Computed values

With r2SCAN+rVV10, we obtain for a shorted metal-ferroelectric-metal structure of Pca2_1 Hf₀.₅Zr₀.₅O₂(111) with Ru(0001) as top and bottom electrodes (8 cation planes thick, ordered alloy, hcp Ru strained to fit the film, abrupt single-domain model, polarization counted from cubic fluorite, planes counted from the interface that the polarization points away from) (remark: not checked against measurements) a DOS at the Fermi level in cation layer 7 of 0.0062 per eV per cation and a DOS at the Fermi level in cation layer 8 of 0.12 per eV per cation. Calculations on the gas-phase reaction MoO2(acac)2 → MoO(acac)2 + O (acac: acetylacetonato) with PBE0-D3(BJ) (remark: not checked against measurements; a ground state's spin is unsure) yield a bond dissociation enthalpy at 298 K of 511.2 kJ/mol and a reaction entropy change at 298 K, 1 bar of 141 J/(mol K). With r2SCAN+rVV10, we obtain for CF₂ on the GaN(0001) surface with 3/4 ML OH and 1/4 ML H₂O on the top Ga atoms (coverage 0.95 per nm², intact) (remark: the slab has an unscreened polarization field; the surface is metastable, as it has a lower form; at best metastable, as a reacted form is lower in r2SCAN+rVV10) a shortest C_ads–O_surf bond distance of 1.47 Å, a min. d(H···F), H-bond with surface O-H as the donor of 1.89 Å and a largest change in C-F bond length on adsorption of 0.107 Å. With r2SCAN meta-GGA, we obtain for CoB (space group Pnma) (r2SCAN structure, axes b < c < a) (remark: it has a gap, or nearly one, in some functional, so may be no metal) a (ρ₀λ)_a, constant mean free path of 135 ×10⁻¹⁶ Ω m², a ρ₀λ product along b (constant mean free path approximation) of 135 ×10⁻¹⁶ Ω m², a (ρ₀λ)_c, constant mean free path of 138 ×10⁻¹⁶ Ω m² and a ratio λ/⟨σ⟩ of mean free path to direction-averaged conductivity (constant λ) of 136 ×10⁻¹⁶ Ω m². With LAK on r2SCAN geometries, we obtain for an In atom (bonded to 5 O; 3.19 Å from the defect) at interstitial H (charge -1; as H on metal; nearest metals In at 1.8 Å, In at 2.0 Å, In at 2.4 Å, In at 3.2 Å and In at 3.6 Å) in a-InGaZnO (In:Ga:Zn = 4:1:1) (remark: such values missed their lab check, which had only other elements; a learned potential made the glass; the structure isn't a minimum in HSE06; usually not the lowest form at this charge; includes a lasting rearrangement of the glass) a ¹¹⁵In NQCC (C_Q) of 231 MHz. With optB88-vdW//r2SCAN+rVV10, we obtain for the reaction Ru(EtCp)2 → C14H17Ru* + H* (by C-H scission; Ru(EtCp)2 = bis(ethylcyclopentadienyl)ruthenium) at a full inhibitor layer of benzenethiol (bound by PhSH → C6H5* + S* + ½ H2; 1.9 per nm²) on clean Ru(0001) surface (1.57 nm² cell) (remark: not checked against measurements; the inhibitors move aside, over an unknown barrier) a final-state energy with products adsorbed, relative to reactants at infinite separation of 0.39 eV. Calculations on blue gold (AuIn₂) with TASK (remark: not checked against measurements) yield a ρλ at constant λ of 11.1 ×10⁻¹⁶ Ω m². Calculations on single Mo atom on unsupported 1H-phase WS₂ monolayer with one substitutional O at an upper-face S site (where it lands from above) with r2SCAN+rVV10 (remark: this method missed its lab check) yield a Δz from the sheet mid-plane (positive upward) of 2.38 Å. Calculations on Bi adatom on a free-standing h-BN monolayer with a 21.8° 5-7 grain boundary with B-B bonds with r2SCAN+rVV10 (remark: not checked against measurements; assumes that the spin changes freely) yield a crossing barrier from the upper face to the lower face, with the landed adatom as initial state of 7.69 eV and a bottom-to-top penetration barrier (Eb) from the as-landed adsorbed state of 7.69 eV. Calculations on an isolated Ge⁰–Sn⁰ atom pair (lowest electronic state found, head-on collision, by centre-of-mass energy) with scalar-relativistic PBE0 (remark: not checked against measurements) yield an apsis of the collision at 1 eV of 1.907 Å, an apsis of the collision at 3 eV of 1.806 Å, an apsis of the collision at 10 eV of 1.612 Å, an apsis of the collision at 30 eV of 1.382 Å, an apsis of the collision at 100 eV of 1.117 Å and an apsis of the collision at 300 eV of 0.890 Å. Calculations on a supported Cu_2 cluster on bare TaC(100) (lowest flat-lying form) with r2SCAN+rVV10 yield a d_min(Cu-Cu) in the cluster of 2.31 Å, a distance to the nearest surface C atom of 1.90 Å, a net Bader charge of the cluster of -0.10 e, a sum of the Hirshfeld spin moments of the cluster atoms of 0.0 Bohr magnetons and a cluster–substrate binding energy excluding the relaxation of the detached cluster (positive = bound) of 4.05 eV. With B3LYP-D4/C-PCM, we obtain for the breaking of the Si–N bond by an aqueous HF₂⁻ ion in a Si(OSiH₃)₂(OH)-NHSiH₃ cluster representing silicon oxynitride (3 further explicit waters, etchant at 1 mol/L, associative path) (remark: this method missed its lab check; a lower path may exist; ωB97M-V's Si-N barriers are far below those from measured etch rates) a G(top) − G(bottom) at 25 °C for the two points that set the ωB97M-V barrier of 67.6 kJ/mol. With ωB97M-V/SMD//B3LYP-D4, we obtain for NH₃ attack on a Si(OSiH₃)(OH)₂-OSiH₃ cluster representing SiO₂ with Si–O bond rupture in aqueous medium (3 further explicit waters, etchant at 1 mol/L, associative path) (remark: this method missed its lab check) a ΔG‡(25 °C, largest rise from reactants or any earlier minimum) of 121.9 kJ/mol, a log10 of the per-bond transition state theory rate in s⁻¹ at 25 °C in 1 M etchant of -8.6 and an Eyring log(k2/M⁻¹ s⁻¹) per bond at 25 °C and infinite dilution of -8.6. With transition-state theory on optB88-vdW//r2SCAN+rVV10, we obtain for the reaction [C2H3O2]* + Mo(CO)6 → [C2H3O2]Mo(CO)5* + CO at a full inhibitor layer of acetic acid (bound by AcOH + NH2* → C2H3O2* + NH3; 4.3 per nm²), less one molecule per cell, on a-Si₃N₄ slab terminated by NH₂ (4.3 nm⁻²) and NH (4.3 nm⁻²) (1.16 nm² cell, gas at 10 Pa) (remark: not checked against measurements; its edge-sharing tetrahedra may be unusually reactive; one patch of a glass that a learned potential made; the slab has a lower form; with estimated vibrations) a log10 of the net rate per site in s⁻¹ at 150 °C, ignoring competing reactions of -5.3, a log10 of the net rate per site in s⁻¹ at 250 °C, ignoring competing reactions of -4.3 and a log10 of the net rate per site in s⁻¹ at 350 °C, ignoring competing reactions of -3.5. Calculations on a C atom (in C4H12N2Zr; bonded to 3 H and N; one of 4 alike) of the adsorbed product of the step O-H* + O-Zr(NMe2)3* → (O)2Zr(NMe2)2* + HNMe2 (earlier: Zr(NMe2)4 binds at O-H and loses NMe2 as HNMe2) on hydroxylated α-Al₂O₃(0001) slab carrying 15.3 bridging OH groups per square nanometer of surface (coverage 0.73 per nm²) with r2SCAN ΔSCF on r2SCAN+rVV10 geometries (remark: its lab check passed, but had no case like this; the product may have lower forms) yield a C 1s core-electron binding energy (CEBE) from the adsorbate-free substrate's vacuum level on a scale anchored to one measured line of 289.78 eV. With ωB97M-V/C-PCM//B3LYP-D4, we obtain for the Zr(OH)₃-NH₂ + H2O reaction (aq, Zr–N cleavage, cluster model of oxidized Zr nitride surface) (3 further explicit waters, in pure water, hydrolysis) (remark: this method missed its lab check; the change with temperature is unreliable; the metal has fewer neighbors than in many solids, so may react far more easily than its film; the metal may hold too few waters; ωB97M-V's barriers on metals are below measured ones) a lg(k/s⁻¹) per bond from Eyring theory in pure H2O at 80 °C of 4.8 and a lg(k/s⁻¹) per bond from Eyring theory in pure H2O at 160 °C of 6.2. Calculations on Rh substituting for Al at the coincidence interface of RhAl(110) with O-terminated α-quartz SiO2(0001) (substituting for Al 1.0 Å from the interface plane, one antisite atom per 1.25 nm², matched at 10:6 surface cells, rotated by 0°, SiO2 strained by 0.9% and -1.1%) with r2SCAN meta-GGA (remark: not checked against measurements; an idealized interface, with no sites tried inside the SiO2; the partner has distorted) yield a ΔE_seg from a substitutional site in bulk RhAl (negative = attractive) of 0.33 eV. Calculations on Mo(NH₂)Cl₃* → Mo(HCl)(NH)Cl₂* on the Mo/N-terminated β-Mo₂N(001) surface with r2SCAN+rVV10//rev-vdW-DF2 (remark: this method puts whole depositions too far uphill; may include the slab's own magnetism) yield a reaction energy relative to isolated adsorbed species, without coadsorbate interactions of 2.60 eV. Calculations on one impact of a neutral 5 eV Cl atom on Si(100)-(2×1):Cl with one Cl per dimer Si atom (incident along the normal, aimed at a point 0.1 Å from the highest Si atom, on a line that passes 0.75 Å from Cl 1.9 Å above the top and 0.10 Å from Si at the top, slab at 0 K, at the moment of the greatest force on the projectile) with PBEsol on r2SCAN geometries (remark: not checked against measurements; one trajectory, not a mean) yield a potential energy referenced to the undisturbed surface and a distant projectile of 1.65 eV. With r2SCAN meta-GGA, we obtain for an O atom (bonded to 2 In and 2 Zn; 3.48 Å from the defect) at interstitial H (charge +1; as a hydroxyl; nearest metals Ga at 2.5 Å, Zn at 2.5 Å, Ga at 2.7 Å, Ga at 3.4 Å and In at 3.4 Å) in amorphous InGaZnO₄ cooled from the melt at 270 K/ps (remark: not checked against measurements; a learned potential made the glass; without the cell's charged background, about 0.2 eV higher per unit of positive charge; with the core hole its sign may differ) an initial-state ΔBE(O 1s) vs. the O mean in the defect-free film of -0.53 eV and a ΔEB(O 1s, initial state) with respect to the same site in the defect-free cell of 0.16 eV. Calculations on Ga₂O₃ (space group C2/m) (β-gallia-type structure, axes b < c < a, β = 104°, in compression along [100], other stresses relaxed) with RPBE yield a compressive load per unit instantaneous area at 10.8% axial shortening of 11.0 GPa, a compressive load per unit instantaneous area at 12% axial shortening of 10.7 GPa and a compressive load per unit instantaneous area at 14% axial shortening of 9.57 GPa. With rev-vdW-DF2//r2SCAN+rVV10, we obtain for the reaction O-H* + SiMe3(NMe2) → O-SiMe3* + HNMe2 (SiMe3(NMe2) = (dimethylamino)trimethylsilane) on hydroxylated rutile SnO2(110), with 4.7 terminal OH and 4.7 bridging OH per nm² (1.29 nm² cell) (remark: r2SCAN+rVV10 missed its lab check on barriers; a lower path may exist; sensitive to the slab's thickness) a transition-state energy referenced to the reactants at infinite separation of 0.06 eV and a maximum barrier from a local minimum on the reaction path of 0.82 eV. Calculations on methylsilane adsorbed on amorphous SiO₂ with 4.1 OH/nm² (1.45 nm² cell) with optB88-vdW//r2SCAN+rVV10 (remark: not checked against measurements; one patch of a glass that a learned potential made; the slab has a lower form) yield a molecular adsorption energy, E(surface + molecule) − E(surface) − E(molecule) of -0.65 eV. With HSE06 on r2SCAN geometries, we obtain for an O atom (bonded to 3 In; 3.32 Å from the defect) at an O vacancy holding two H (charge 0; as two H on metals; the missing O was bonded to 4 In; nearest metals In at 2.1 Å, In at 2.1 Å, In at 2.3 Å, In at 2.5 Å and In at 3.5 Å) in amorphous In-Zn oxide (In:Zn = 1:1) (remark: such values missed their lab check; a learned potential made the glass; includes a lasting rearrangement of the glass) a C_Q(¹⁷O) of 5.35 MHz.